Simulation summary

Calculations on initially bare ZrN(100), after adsorbing 1.2 S per nm² (0.84 nm² cell) with r2SCAN+rVV10 yield a mean QTAIM (Bader) atomic charge of added S bonded to 2 Zr of -1.16 e and a r(S-Zr), average bond length for added S atoms bonded to 2 Zr of 2.569 Å.
With r2SCAN+rVV10, we obtain for initially clean Ge(100)-p(2×2) with buckled dimers after adsorption of 1.6 S atoms per nm² (1.28 nm² cell) (remark: a rebuilt layer, which a real surface needn't reach) a mean QTAIM (Bader) atomic charge of added S bonded to 3 Ge of -0.80 e and a r(S-Ge), average bond length for added S atoms bonded to 3 Ge of 2.445 Å.
With r2SCAN+rVV10, we obtain for pristine rutile GeO2(110) after substitution of 2 Br for each of 0.9 O/nm² (1.07 nm² cell) (remark: sensitive to the slab's thickness) a mean QTAIM (Bader) atomic charge of added Br bonded to 1 Ge of -0.44 e and a r(Br-Ge), average bond length for added Br atoms bonded to 1 Ge of 2.322 Å.
Calculations on rearranged bare C54-TiSi2(001) carrying 5.1 adsorbed O per nm² (1.57 nm² cell) with r2SCAN+rVV10 (remark: a rebuilt layer, which a real surface needn't reach) yield a ⟨q_Bader⟩ of added O with 1 Si and 1 Ti neighbours of -1.44 e, a mean O-Si bond length for added O bonded to 1 Si and 1 Ti of 1.617 Å and a mean oxygen–titanium bond length for newly added oxygen bonded to 1 silicon and 1 titanium of 1.885 Å.
With r2SCAN+rVV10, we obtain for the clean Pd(111) surface after uptake of 3.8 Br atoms/nm² (0.79 nm² cell) (remark: its electronic state is in doubt; r2SCAN+rVV10's magnetism here may be an artefact) a mean q_Bader of added Br (fcc hollow, bonded to 3 Pd) of -0.28 e and a mean length of the bonds from added Br in a face-centred cubic (fcc) hollow to its 3 Pd neighbours of 2.559 Å.
Calculations on the β-Si3N4(0001) surface bearing 6.0 OH and 6.0 NH per nm², with 4.0 HCl per nm² adsorbed (1.50 nm² cell) with r2SCAN+rVV10 (remark: a rebuilt layer, which a real surface needn't reach; the starting surface has a lower form) yield a mean Bader charge (added Cl held by hydrogen bonds alone) of -0.74 e.
Calculations on initially bare GaAs(110), after adsorbing 4.4 HCl per nm² (1.35 nm² cell) with r2SCAN+rVV10 yield a mean QTAIM (Bader) atomic charge of added Cl bonded to 1 Ga of -0.60 e and a r(Cl-Ga), average bond length for added Cl atoms bonded to 1 Ga of 2.171 Å.
Calculations on fluorinated anatase TiO2(001) slab with 4.7 terminal F nm⁻², in which 1.6 O nm⁻² have been exchanged, each for 2 F (1.28 nm² cell) with r2SCAN+rVV10 (remark: a rebuilt layer, which a real surface needn't reach) yield a mean QTAIM (Bader) atomic charge of added F bonded to 2 Ti of -0.71 e and a r(F-Ti), average bond length for added F atoms bonded to 2 Ti of 1.996 Å.
With r2SCAN+rVV10, we obtain for diamond(111), with one H on each top C atom, after adsorbing 2.3 HF per nm² (0.88 nm² cell) (remark: a rebuilt layer, which a real surface needn't reach) a mean QTAIM (Bader) atomic charge of added H bonded to 1 F of 0.74 e and a r(H-F), average bond length for added H atoms bonded to 1 F of 0.939 Å.
Calculations on α-MoO3(010) following HF adsorption on the bare surface to θ = 10.8 nm⁻² (1.29 nm² cell) with r2SCAN+rVV10 (remark: a rebuilt layer, which a real surface needn't reach; the slab may be too thin) yield a mean QTAIM (Bader) atomic charge of added F bonded to 1 H of -0.77 e and a r(F-H), average bond length for added F atoms bonded to 1 H of 0.988 Å.
Calculations on GaN (10-10) slab with every top Ga bonded to one OH and every top N to one H, plus 1.0 adsorbed HF per nm² (0.99 nm² cell) with r2SCAN+rVV10 (remark: a rebuilt layer, which a real surface needn't reach) yield a mean QTAIM (Bader) atomic charge of added H bonded to 1 N of 0.37 e and a r(H-N), average bond length for added H atoms bonded to 1 N of 1.012 Å.
Calculations on initially clean, unterminated 4H-SiC(11-20) after adsorbing 7.5 nm⁻² of S (1.07 nm² cell) with r2SCAN+rVV10 yield a ⟨q_Bader⟩ of added S with 1 C and 1 Si neighbours of -0.56 e, a mean sulfur–silicon bond length for newly added sulfur bonded to 1 carbon and 1 silicon of 2.344 Å and a mean S-C bond length for added S bonded to 1 C and 1 Si of 1.863 Å.
With r2SCAN+rVV10, we obtain for initially bare rutile SnO2(110), after replacing 7.0 O per nm² by S (1.29 nm² cell) (remark: sensitive to the slab's thickness) a mean QTAIM (Bader) atomic charge of added S bonded to 3 Sn of -0.87 e and a r(S-Sn), average bond length for added S atoms bonded to 3 Sn of 2.537 Å.
With r2SCAN+rVV10, we obtain for a rearranged form of bare monoclinic ZrO2(001), after replacing 2.8 O per nm² by 2 Cl each (1.07 nm² cell) (remark: a rebuilt layer, which a real surface needn't reach) a mean QTAIM (Bader) atomic charge of added Cl bonded to 2 Zr of -0.69 e and a r(Cl-Zr), average bond length for added Cl atoms bonded to 2 Zr of 2.611 Å.
With r2SCAN+rVV10, we obtain for α-quartz SiO2(10-10) with 7.6 vicinal silanols per nm², after replacing 2.3 OH per nm² by Cl (1.31 nm² cell) a mean QTAIM (Bader) atomic charge of added Cl bonded to 1 Si of -0.77 e and a r(Cl-Si), average bond length for added Cl atoms bonded to 1 Si of 2.048 Å.